DFT results

[transition-state theory on optB88-vdW//r2SCAN+rVV10] H-covered Ru(0001) (1 ML, fcc sites), reaction Ru(tmm)(CO)3 → Ru(CO)3* + tmm* (Ru(tmm)(CO)3 = tricarbonyl(trimethylenemethane)ruthenium), 1.01 nm² supercell, gas pressure 10 Pa (remark: r2SCAN+rVV10 missed its lab check on sticking probabilities; another reaction may be faster; the product can fall back, so it assumes a further step that takes 1 s; the saddle may be that of another motion; with estimated vibrations): log10 of the net rate per site in s⁻¹, ignoring competing reactions (150 °C) = -21.3, log10 of the net rate per site in s⁻¹, ignoring competing reactions (250 °C) = -19.9, log10 of the net rate per site in s⁻¹, ignoring competing reactions (350 °C) = -18.9, log10 of the net rate per site in s⁻¹, ignoring competing reactions (450 °C) = -18.1
[transition-state theory on rev-vdW-DF2//r2SCAN+rVV10] Cu (111), bare, reaction Ru(EtCp)2 → Ru(EtCp)* + EtCp* (Ru(EtCp)2 = bis(ethylcyclopentadienyl)ruthenium) at a full inhibitor layer of 1,2-ethanedithiol (bound by ethanedithiol → C2H5S2* + ½ H2; 6.1 per nm²), less one molecule per cell,, 1.48 nm² supercell, gas pressure 10 Pa (remark: not checked against measurements; a surface atom is drawn up, over an unknown barrier; from a constrained structure, not a true saddle; the final products' energy is unknown; the reference layer relaxed to a lower form; with estimated vibrations): log10 of the net rate per site in s⁻¹, ignoring competing reactions (150 °C) = -33.4, log10 of the net rate per site in s⁻¹, ignoring competing reactions (250 °C) = -27.1, log10 of the net rate per site in s⁻¹, ignoring competing reactions (350 °C) = -22.8
[transition-state theory on r2SCAN+rVV10] hydroxylated wurtzite ZnO(0001), with 5.6 bridging OH per nm², reaction MoF6 → MoF5* + F*, 1.08 nm² cell, gas at 10 Pa (remark: this method missed its lab check on sticking probabilities; includes a rearrangement of the surface; other bonds change too; the polar slab has an unscreened field; the product can fall back, so it assumes a further step that takes 1 s): log10 of the net rate per site in s⁻¹, ignoring competing reactions (150 °C) = 3.3, log10 of the net rate per site in s⁻¹, ignoring competing reactions (250 °C) = 2.8, log10 of the net rate per site in s⁻¹, ignoring competing reactions (350 °C) = 2.5, log10 of the net rate per site in s⁻¹, ignoring competing reactions (450 °C) = 2.3
[transition-state theory on optB88-vdW//r2SCAN+rVV10] OH-terminated hexagonal La2O3(0001) at a coverage of 10.0 OH nm⁻², reaction O-H* + HfCl4 → O-HfCl3* + HCl at a full inhibitor layer of butanethiol (bound by BuSH + OH* → C4H9S* + H2O; 5.8 per nm²), less one molecule per cell,, 1.20 nm² supercell, gas pressure 10 Pa (remark: not checked against measurements; from a constrained structure, not a true saddle; the separated products may be too high; the slab has a lower form; the surface has many forms, and lower ones may exist; the true top may be higher; with estimated vibrations): log10 of the net rate per site in s⁻¹, ignoring competing reactions (150 °C) = -0.7, log10 of the net rate per site in s⁻¹, ignoring competing reactions (250 °C) = -0.6, log10 of the net rate per site in s⁻¹, ignoring competing reactions (350 °C) = -0.6
[transition-state theory on rev-vdW-DF2//r2SCAN+rVV10] W (110), bare, reaction HfCl4 → HfCl3* + Cl* at a full inhibitor layer of imidazole (bound by imidazole → C3H3N2* + ½ H2; 6.1 per nm²), less one molecule per cell,, 1.48 nm² supercell, gas pressure 10 Pa (remark: not checked against measurements; an unconfirmed saddle; the inhibitors move aside, over an unknown barrier; the product can fall back, so it assumes a further step that takes 1 s; with estimated vibrations): log10 of the net rate per site in s⁻¹, ignoring competing reactions (150 °C) = -0.4, log10 of the net rate per site in s⁻¹, ignoring competing reactions (250 °C) = -3.0, log10 of the net rate per site in s⁻¹, ignoring competing reactions (350 °C) = -4.8
[transition-state theory on HSE06-D3(BJ)//r2SCAN+rVV10] chlorinated (-111) surface of monoclinic HfO2 with terminal and bridging Cl coverages of 2.3 and 6.9 nm⁻², respectively, reaction Ru(dmbd)(CO)3 → Ru(dmbd)(CO)2* + CO (Ru(dmbd)(CO)3 = tricarbonyl(2,3-dimethylbutadiene)ruthenium), 1.31 nm² supercell, gas pressure 10 Pa (remark: r2SCAN+rVV10 missed its lab check on sticking probabilities; includes the strain of a crowded layer): log10 of the net rate per site in s⁻¹, ignoring competing reactions (150 °C) = -12.8, log10 of the net rate per site in s⁻¹, ignoring competing reactions (250 °C) = -10.4, log10 of the net rate per site in s⁻¹, ignoring competing reactions (350 °C) = -8.7, log10 of the net rate per site in s⁻¹, ignoring competing reactions (450 °C) = -7.5
[transition-state theory on optB88-vdW//r2SCAN+rVV10] amorphous SiO2 with 4.1 OH/nm², reaction [C7H5O2]* + Ru(tmm)(CO)3 → [C7H5O2]Ru(tmm)(CO)2* + CO (Ru(tmm)(CO)3 = tricarbonyl(trimethylenemethane)ruthenium) at a full inhibitor layer of benzoic acid (bound by PhCOOH + OH* → C7H5O2* + H2O; 3.4 per nm²), 1.45 nm² supercell, gas pressure 10 Pa (remark: not checked against measurements; one patch of a glass that a learned potential made; the slab has a lower form; with estimated vibrations): log10 of the net rate per site in s⁻¹, ignoring competing reactions (150 °C) = -15.2, log10 of the net rate per site in s⁻¹, ignoring competing reactions (250 °C) = -12.6, log10 of the net rate per site in s⁻¹, ignoring competing reactions (350 °C) = -10.9
[transition-state theory on r2SCAN+rVV10] bare Co(0001), reaction HfCp2Me2 → C12H15Hf* + H* (by C-H scission; HfCp2Me2 = bis(cyclopentadienyl)dimethylhafnium), 0.84 nm² cell, gas at 10 Pa (remark: this method missed its lab check on sticking probabilities; assumes that the H is carried off; crowded by its periodic images; other bonds change too): log10 of the net rate per site in s⁻¹, ignoring competing reactions (150 °C) = 4.1, log10 of the net rate per site in s⁻¹, ignoring competing reactions (250 °C) = 4.1, log10 of the net rate per site in s⁻¹, ignoring competing reactions (350 °C) = 4.1, log10 of the net rate per site in s⁻¹, ignoring competing reactions (450 °C) = 4.0
[transition-state theory on rev-vdW-DF2//r2SCAN+rVV10] clean TiN(100), reaction Ru(tmm)(CO)3 → Ru(tmm)(CO)2* + CO* (Ru(tmm)(CO)3 = tricarbonyl(trimethylenemethane)ruthenium) at a full inhibitor layer of 1,2-ethanedithiol (bound by ethanedithiol → C2H5S2* + ½ H2; 3.4 per nm²), 1.78 nm² supercell, gas pressure 10 Pa (remark: not checked against measurements; an unconfirmed saddle; its electronic state is in doubt; the product can fall back, so it assumes a further step that takes 1 s; the reference layer relaxed to a lower form; with estimated vibrations): log10 of the net rate per site in s⁻¹, ignoring competing reactions (150 °C) = -18.6, log10 of the net rate per site in s⁻¹, ignoring competing reactions (250 °C) = -17.3, log10 of the net rate per site in s⁻¹, ignoring competing reactions (350 °C) = -16.7
[transition-state theory on HSE06-D3(BJ)//r2SCAN+rVV10] amorphous Al2O3 with 7.2 OH/nm², reaction MoF6 → MoF5* + F* at a full inhibitor layer of butylphosphonic acid (bound by BuPO3H2 + OH* → PC4H10O3* + H2O; 5.4 per nm²), less one molecule per cell,, 1.11 nm² supercell, gas pressure 10 Pa (remark: not checked against measurements; a higher saddle may lie on the way; an unconfirmed saddle; one patch of a glass that a learned potential made; the product can fall back, so it assumes a further step that takes 1 s; the reference layer relaxed to a lower form; the slab has a lower form; with estimated vibrations): log10 of the net rate per site in s⁻¹, ignoring competing reactions (250 °C) = -5.7
[transition-state theory on ωB97M-V//r2SCAN+rVV10] hydroxylated (-111) surface of monoclinic ZrO2, with 4.5 bridging OH groups per nm², reaction [C4H9S]* + Zr(NMe2)4 → NMe2* + [C4H9S]Zr(NMe2)3 (Zr(NMe2)4 = tetrakis(dimethylamido)zirconium) at a full inhibitor layer of butanethiol (bound by BuSH + OH* → C4H9S* + H2O; 3.0 per nm²), 1.33 nm² supercell, gas pressure 10 Pa (remark: not checked against measurements; no saddle was found; the adsorbed product is only the whole precursor, with a bridging ligand; the products lie above the transition state; with estimated vibrations): log10 of the net rate per site in s⁻¹, ignoring competing reactions (150 °C) = -5.9, log10 of the net rate per site in s⁻¹, ignoring competing reactions (250 °C) = -4.1, log10 of the net rate per site in s⁻¹, ignoring competing reactions (350 °C) = -2.8